Computed values

Pb4Sn2STe5 in P3m1, #156; optB88-vdW (remark: doubtful: it includes the strain energy of another functional's geometry); energy of formation -0.41 eV/atom
MoOBr4 in I4, #79; r2SCAN (remark: doubtful: it includes the strain energy of another functional's geometry); energy of formation -1.06 eV/atom
monoclinic AgSbS2 in C2/c, #15, initialized in the C2/c phase; PBEsol; energy of formation -0.21 eV/atom; vs lab value: AgSbS2 (phase not stated): formation enthalpy = -103 kJ/mol (298 K, EMF)
CuGa3As2Se2 in P-4m2, #115; PBEsol; energy of formation -0.37 eV/atom
Ag2PtCu4Al3 in P3m1, #156; MACE-MPA-0 (machine-learned potential); energy of formation -0.08 eV/atom
NbTe2 in P63/mmc, #194; SevenNet-l3i5 (machine-learned potential) (remark: doubtful: it includes the strain energy of another functional's geometry); energy of formation -0.44 eV/atom
NbV4Pd5 in P4/mmm, #123; PET-OMat-S (machine-learned potential); energy of formation -0.20 eV/atom
CsTaSb2O8 in C2/m, #12; SevenNet-l3i5+D3(BJ) (machine-learned potential); energy of formation -1.75 eV/atom
Ti15Al6Bi2As in Fmmm, #69; PBEsol; energy of formation -0.35 eV/atom
PtGe4S3Te2 in I4mm, #107; PBEsol; energy of formation -0.07 eV/atom
B5Al3PSb7 in Pmm2; HSE06 (remark: doubtful: it includes the strain energy of another functional's geometry); energy of formation 0.21 eV/atom
CsAgC2 in P42/mmc, #131; PET-OMAD-S (machine-learned potential); energy of formation 0.43 eV/atom